Calculations on chlorine interstitial defect in amorphous In-Ga-Zn oxide of metal composition In:Ga:Zn = 1:3:2 (mean value over the sites) with HSE06 + transition-state theory with r2SCAN prefactors (remark: a learned potential made the glass; not checked against measurements; a lower hop is often missed; one hop doesn't show how mobile it is) yield a log10 of the lowest-barrier hop rate per second, charge -1, Cl moving to another site, at 100 °C of -5.3, a log10 of the lowest-barrier hop rate per second, charge -1, Cl moving to another site, at 250 °C of -0.1 and a log10 of the lowest-barrier hop rate per second, charge -1, Cl moving to another site, at 400 °C of 2.8.
With DD-PBE0 + transition-state theory with r2SCAN prefactors, we obtain for an O vacancy capturing one H in amorphous In-Ga-O (In:Ga = 2:1) (mean value over the sites) (remark: a learned potential made the glass; not checked against measurements; in r2SCAN it would probably ionise first at some sites) a log10 of the jump rate in Hz at 100 °C, lowest-barrier H hop between metal neighbours, charge state +1 of -9.5, a log10 of the jump rate in Hz at 250 °C, lowest-barrier H hop between metal neighbours, charge state +1 of -2.9 and a log10 of the jump rate in Hz at 400 °C, lowest-barrier H hop between metal neighbours, charge state +1 of 0.7.
Calculations on hydrogen interstitial (H_i) in amorphous In-Ge oxide with In:Ge = 5:1 (mean value over the sites) with HISS + transition-state theory with r2SCAN prefactors (remark: a learned potential made the glass; not checked against measurements; only 5 of 18 sites gave a value; in r2SCAN it would probably ionise first at some sites) yield a log₁₀ Γ (Γ in s⁻¹), minimum-barrier hop from metal-bonded H to hydroxyl, charge -1, T = 100 °C of 3.2, a log₁₀ Γ (Γ in s⁻¹), minimum-barrier hop from metal-bonded H to hydroxyl, charge -1, T = 250 °C of 5.9 and a log₁₀ Γ (Γ in s⁻¹), minimum-barrier hop from metal-bonded H to hydroxyl, charge -1, T = 400 °C of 7.4.
Calculations on interstitial Cl in amorphous InGaZnO4 of low density (5.24 g/cm³) (mean over sites) with HSE06 + transition-state theory with r2SCAN prefactors (remark: a learned potential made the glass; not checked against measurements; a lower hop is often missed; one hop doesn't show how mobile it is; leaves out hops that are too fast for the theory, which lowers the mean) yield a log10 of the lowest-barrier hop rate per second, charge -1, Cl moving to another site, at 100 °C of 3.0, a log10 of the lowest-barrier hop rate per second, charge -1, Cl moving to another site, at 250 °C of 5.7 and a log10 of the lowest-barrier hop rate per second, charge -1, Cl moving to another site, at 400 °C of 7.3.
With DD-PBE0 + transition-state theory with r2SCAN prefactors, we obtain for an interstitial N2 molecule in amorphous In-Zn oxide (In:Zn = 1:5) (mean over sites beside voids) (remark: a learned potential made the glass; not checked against measurements; a lower hop is often missed; one hop doesn't show how mobile it is) a log10 of the hop frequency (s⁻¹) of N2 over its lowest migration barrier at 100 °C, q = 0 of -7.9, a log10 of the hop frequency (s⁻¹) of N2 over its lowest migration barrier at 250 °C, q = 0 of -1.8 and a log10 of the hop frequency (s⁻¹) of N2 over its lowest migration barrier at 400 °C, q = 0 of 1.5.
Calculations on an interstitial O2 molecule in a-InGaZnO of composition In:Ga:Zn = 4:1:1 (averaged over void-adjacent sites) with HSE06 + transition-state theory with r2SCAN prefactors (remark: a learned potential made the glass; not checked against measurements; it may sooner change its charge at most sites; a lower hop is often missed; one hop doesn't show how mobile it is) yield a log10 of the hop frequency (s⁻¹) of O2 over its lowest migration barrier at 100 °C, q = 0 of -11.5, a log10 of the hop frequency (s⁻¹) of O2 over its lowest migration barrier at 250 °C, q = 0 of -4.8 and a log10 of the hop frequency (s⁻¹) of O2 over its lowest migration barrier at 400 °C, q = 0 of -1.1.
With HSE06 (relaxed in HSE06) + transition-state theory with r2SCAN prefactors, we obtain for fluorine interstitial defect in amorphous In-Ga-Zn oxide of metal composition In:Ga:Zn = 5:1:3 (mean value over the sites) (remark: a learned potential made the glass; not checked against measurements; a lower hop is often missed; one hop doesn't show how mobile it is) a log10 of the lowest-barrier hop rate per second, charge -1, F moving to another site, at 100 °C of 0.1, a log10 of the lowest-barrier hop rate per second, charge -1, F moving to another site, at 250 °C of 3.8 and a log10 of the lowest-barrier hop rate per second, charge -1, F moving to another site, at 400 °C of 5.9.
With HISS + transition-state theory with r2SCAN prefactors, we obtain for hydrogen interstitial (H_i) in amorphous In-W oxide with In:W = 14:1 (mean value over the sites) (remark: a learned potential made the glass; not checked against measurements) a log10(rate/s⁻¹) at T = 100 °C, Grotthuss-type proton hop from O to O with the lowest barrier, charge +1 of 5.3, a log10(rate/s⁻¹) at T = 250 °C, Grotthuss-type proton hop from O to O with the lowest barrier, charge +1 of 7.5 and a log10(rate/s⁻¹) at T = 400 °C, Grotthuss-type proton hop from O to O with the lowest barrier, charge +1 of 8.7.
With r2SCAN + transition-state theory, we obtain for chlorine substituting for oxygen in amorphous indium zinc oxide with In:Zn = 2:1 (mean value over the sites) (remark: a learned potential made the glass; not checked against measurements; only 4 of 8 sites gave a value; a lower hop is often missed; one hop doesn't show how mobile it is) a log10 of the lowest-barrier hop rate per second, charge +1, Cl moving to another site, at 100 °C of -7.4, a log10 of the lowest-barrier hop rate per second, charge +1, Cl moving to another site, at 250 °C of -1.4 and a log10 of the lowest-barrier hop rate per second, charge +1, Cl moving to another site, at 400 °C of 1.9.
With HSE06 (relaxed in HSE06) + transition-state theory with r2SCAN prefactors, we obtain for one H atom captured in an O vacancy in a-InAlZnO_x (In:Al:Zn = 3:1:2) (mean value over the sites) (remark: a learned potential made the glass; not checked against measurements; in r2SCAN it would probably ionise first at some sites) a log₁₀ Γ (Γ in s⁻¹), minimum-barrier hop from metal-bonded H to hydroxyl, charge +1, T = 100 °C of 0.8, a log₁₀ Γ (Γ in s⁻¹), minimum-barrier hop from metal-bonded H to hydroxyl, charge +1, T = 250 °C of 4.2 and a log₁₀ Γ (Γ in s⁻¹), minimum-barrier hop from metal-bonded H to hydroxyl, charge +1, T = 400 °C of 6.2.
With DD-PBE0 + transition-state theory with r2SCAN prefactors, we obtain for an O vacancy capturing one H in amorphous Ga-Zn-O (Ga:Zn = 1:5) (mean value over the sites) (remark: a learned potential made the glass; not checked against measurements) a log₁₀ Γ (Γ in s⁻¹), minimum-barrier hop from metal-bonded H to hydroxyl, charge +1, T = 100 °C of -5.1 and a log₁₀ Γ (Γ in s⁻¹), minimum-barrier hop from metal-bonded H to hydroxyl, charge +1, T = 250 °C of 0.0.
With HSE06 (relaxed in HSE06) + transition-state theory with r2SCAN prefactors, we obtain for an O vacancy in amorphous In-Ga-Zn oxide (In:Ga:Zn = 5:1:6) (mean over sites) (remark: a learned potential made the glass; not checked against measurements; leaves out hops that are too fast for the theory, which lowers the mean) an order of magnitude (log10) of the per-second rate of the vacancy's lowest-barrier move at 250 °C, charge state +2 of 7.8 and an order of magnitude (log10) of the per-second rate of the vacancy's lowest-barrier move at 400 °C, charge state +2 of 8.9.
With HISS + transition-state theory with r2SCAN prefactors, we obtain for an interstitial O2 molecule in amorphous In-Ga-Zn oxide (In:Ga:Zn = 1:4:1) (mean over sites beside voids) (remark: a learned potential made the glass; not checked against measurements; it may sooner change its charge at most sites; a lower hop is often missed; one hop doesn't show how mobile it is) a log10 of the hop frequency (s⁻¹) of O2 over its lowest migration barrier at 100 °C, q = 0 of -19.2, a log10 of the hop frequency (s⁻¹) of O2 over its lowest migration barrier at 250 °C, q = 0 of -10.2 and a log10 of the hop frequency (s⁻¹) of O2 over its lowest migration barrier at 400 °C, q = 0 of -5.2.
Calculations on an interstitial O2 molecule in a-InGaZnO of composition In:Ga:Zn = 2:1:2 (averaged over void-adjacent sites) with r2SCAN + transition-state theory (remark: a learned potential made the glass; not checked against measurements; it may sooner change its charge at most sites; a lower hop is often missed; one hop doesn't show how mobile it is) yield a log10 of the hop frequency (s⁻¹) of O2 over its lowest migration barrier at 100 °C, q = 0 of -4.5, a log10 of the hop frequency (s⁻¹) of O2 over its lowest migration barrier at 250 °C, q = 0 of 0.2 and a log10 of the hop frequency (s⁻¹) of O2 over its lowest migration barrier at 400 °C, q = 0 of 2.8.
Calculations on O-site vacancy in amorphous quaternary In–Ga–Zn–O, In:Ga:Zn = 2:3:1 (mean value over the sites) with r2SCAN + transition-state theory (remark: a learned potential made the glass; not checked against measurements; leaves out hops that are too fast for the theory, which lowers the mean) yield an order of magnitude (log10) of the per-second rate of the vacancy's lowest-barrier move at 400 °C, charge state +2 of 7.8.
With HISS + transition-state theory with r2SCAN prefactors, we obtain for oxygen interstitial (O_i) in amorphous In-Zn oxide with In:Zn = 5:1 (mean value over the sites) (remark: a learned potential made the glass; not checked against measurements; it may sooner change its charge at most sites; a lower hop is often missed) a log10 of the lowest-barrier rate, s⁻¹, for relocating the O-O bond onto another O pair, charge state 0, T = 100 °C of -12.1, a log10 of the lowest-barrier rate, s⁻¹, for relocating the O-O bond onto another O pair, charge state 0, T = 250 °C of -4.9 and a log10 of the lowest-barrier rate, s⁻¹, for relocating the O-O bond onto another O pair, charge state 0, T = 400 °C of -0.9.
With r2SCAN + transition-state theory, we obtain for an O vacancy binding two H atoms in amorphous Ga-Zn-O (Ga:Zn = 5:1) (mean value over the sites) (remark: a learned potential made the glass; not checked against measurements) a decimal logarithm of the per-second rate of the lowest-barrier step from two metal-bonded H to H2 at 100 °C, charge 0 of -3.9, a decimal logarithm of the per-second rate of the lowest-barrier step from two metal-bonded H to H2 at 250 °C, charge 0 of 0.9 and a decimal logarithm of the per-second rate of the lowest-barrier step from two metal-bonded H to H2 at 400 °C, charge 0 of 3.7.
With r2SCAN + transition-state theory, we obtain for an O vacancy in amorphous In-Ga oxide (In:Ga = 1:1) (mean over sites) (remark: a learned potential made the glass; not checked against measurements) an order of magnitude (log10) of the per-second rate of the vacancy's lowest-barrier move at 100 °C, charge state +2 of 4.2.
Calculations on an interstitial N2 molecule in a-InGaZnO of composition In:Ga:Zn = 1:1:4 (averaged over void-adjacent sites) with DD-PBE0 + transition-state theory with r2SCAN prefactors (remark: a learned potential made the glass; not checked against measurements; a lower hop is often missed; one hop doesn't show how mobile it is) yield a log10 of the hop frequency (s⁻¹) of N2 over its lowest migration barrier at 100 °C, q = 0 of -11.9, a log10 of the hop frequency (s⁻¹) of N2 over its lowest migration barrier at 250 °C, q = 0 of -5.0 and a log10 of the hop frequency (s⁻¹) of N2 over its lowest migration barrier at 400 °C, q = 0 of -1.1.
Calculations on interstitial H in amorphous In-Nb oxide (In:Nb = 5:1) (mean over sites) with HISS + transition-state theory with r2SCAN prefactors (remark: a learned potential made the glass; not checked against measurements; only 4 of 12 sites gave a value; in r2SCAN it would probably ionise first at some sites) yield a log₁₀ Γ (Γ in s⁻¹), minimum-barrier hop from metal-bonded H to hydroxyl, charge -1, T = 100 °C of -0.4, a log₁₀ Γ (Γ in s⁻¹), minimum-barrier hop from metal-bonded H to hydroxyl, charge -1, T = 250 °C of 3.5 and a log₁₀ Γ (Γ in s⁻¹), minimum-barrier hop from metal-bonded H to hydroxyl, charge -1, T = 400 °C of 5.7.
Calculations on an O vacancy in amorphous Sn-Zn oxide (Sn:Zn = 2:1) (mean over sites) with HSE06 + transition-state theory with r2SCAN prefactors (remark: a learned potential made the glass; not checked against measurements) yield an order of magnitude (log10) of the per-second rate of the vacancy's lowest-barrier move at 100 °C, charge state +2 of 4.1, an order of magnitude (log10) of the per-second rate of the vacancy's lowest-barrier move at 250 °C, charge state +2 of 6.7 and an order of magnitude (log10) of the per-second rate of the vacancy's lowest-barrier move at 400 °C, charge state +2 of 8.2.